First-principles data

| crystal | space group | case | functional | remark | result |
|---|---|---|---|---|---|
| InGaZnO4 | P2/m | Zn on Ga's site next to interstitial H, Ga and Zn ordered in rows, charge +1, spin 1/2, about C1 symmetry, nucleus: O with 1 Ga at 1.94 Å and 2 Zn at 2.05 to 2.06 Å, with the most spin | HSE06 | - | principal component of A(¹⁷O) with the smallest absolute value 62.2 MHz; oxygen-17 hyperfine interaction tensor eigenvalue with the middle absolute value 62.7 MHz; principal component of A(¹⁷O) with the largest absolute value -280 MHz; core spin-polarisation contribution to A_iso(¹⁷O) 98.7 MHz |
| α-quartz silica | - | substitutional Sn impurity at the Si site (Sn(Si)), charge -1, spin 1/2, about C1 symmetry, nucleus: O with 1 Si at 1.59 Å and 1 Sn at 2.03 Å, 2.03 Å from the atom with the most spin | r²SCAN on HSE06 geometries | a lower, rearranged state exists | C_Q(¹⁷O) 3.40 MHz; site spin magnetisation (Voronoi-cell integration) 0.179 electrons |